First-principles data

hexagonal gallium nitride, pair made of substitutional manganese on the gallium site and substitutional scandium on the gallium site, charge +2, spin 1, about Cs symmetry, nucleus: Ga with 4 N at 1.92 to 2.04 Å, 3.18 Å from the atom with the most spin, mean of 2 alike / r2SCAN on HSE06 geometries / e²qQ/h for ⁶⁹Ga: 30.2 MHz / spin density integrated over the atom's Voronoi cell: 0.009 electrons
hydroxylated anatase TiO2(001), with 4.7 terminal OH per nm², band of the O-H stretch of OH bonded to Ti (one mode per cell), computational cell 1.3 nm² in area / PBEsol (remark: such values missed their lab check in r2SCAN+rVV10; the real surface's full reconstruction is left out) / harmonic vibrational frequency: 3707 cm-1
a-Ga2O3, O atom (bonded to 4 Ga; 2.77 Å from the defect) at interstitial H (charge -1; as H on metal; nearest metals Ga at 1.6 Å, Ga at 2.8 Å, Ga at 2.9 Å, Ga at 3.0 Å and Ga at 3.2 Å) / LAK on r2SCAN geometries (remark: such values missed their lab check; a learned potential made the glass; usually not the lowest form at this charge) / ¹⁷O quadrupole coupling constant (C_Q): 1.70 MHz
reaction 2 WOCl4(g) + 6 HI(g) → W(s) + WO2Cl2(g) + 3 I2(g) + 6 HCl(g) / CCSD(T) with measured sublimation enthalpies / change in enthalpy on reaction, ΔH, at 298 K: 1.35 eV
Si2Cl6 adsorbed on Co/Si-terminated CoSi(100) precovered with 3.4 PF3 per nm², 1.17 nm² cell / r2SCAN+rVV10//rev-vdW-DF2 (remark: the same calculation in rev-vdW-DF2 missed its lab check on clean surfaces; an adsorbed state may be short-lived; the slab's lower magnetic state isn't used) / ΔE_ads relative to the clean surface (positive = weaker adsorption): 0.64 eV
gaseous CrOF2, name: difluorooxochromium / G0W0@ωB97X-D3(BJ)//ωB97X-D3(BJ) (remark: not checked against measurements) / binding energy of occupied level 7 counted down from the HOMO, degenerate levels counted once: 15.0 eV / binding energy of occupied level 8 counted down from the HOMO, degenerate levels counted once: 15.2 eV / binding energy of occupied level 9 counted down from the HOMO, degenerate levels counted once: 15.4 eV / binding energy of occupied level 10 counted down from the HOMO, degenerate levels counted once: 15.8 eV / binding energy of occupied level 11 counted down from the HOMO, degenerate levels counted once: 16.0 eV / binding energy of occupied level 12 counted down from the HOMO, degenerate levels counted once: 16.2 eV
Ru(acac)2(CO)2 adsorbed on Al/Ru-terminated RuAl(110), acac: acetylacetonate / r2SCAN+rVV10//rev-vdW-DF2 (remark: the same calculation in rev-vdW-DF2 missed its lab check on binding energies; the slab's lower magnetic state isn't used) / free energy of adsorption with harmonic vibrational contributions at 200 °C and 10 Pa: -2.02 eV / free energy of adsorption with harmonic vibrational contributions at 300 °C and 10 Pa: -1.65 eV / free energy of adsorption with harmonic vibrational contributions at 400 °C and 10 Pa: -1.27 eV
gaseous LuMe3, name: trimethyllutetium / binary-encounter-Bethe (BEB) theory on G0W0 levels//ωB97X-D3(BJ) (remark: not checked against measurements) / maximum of the total ionization cross section σ_ion(E) for electron collisions: 15.7 Å² / incident electron energy at maximum ionization cross section: 72 eV